formula & symmetry & case & functional & density of states within about 0.4 eV of the Fermi level [states/eV per atom] \\
\hline
Pt8LaBaB2 & P6/mmm & neutral boron monovacancy, 36 atoms/cell & DFT (r2SCAN) & 0.487 \\
InPd4PtGe & P4/mmm & neutral palladium-on-germanium antisite defect, 28 atoms/cell & r2SCAN+rVV10 & 0.620 \\
Ti4PbZnN2 & P-6m2 & nitrogen-site oxygen, O doping level: 25% & r2SCAN+rVV10+SOC & 0.596 \\
Nb3TaHf3C7 & Cm & - & hybrid DFT (HSE06) & 0.227 \\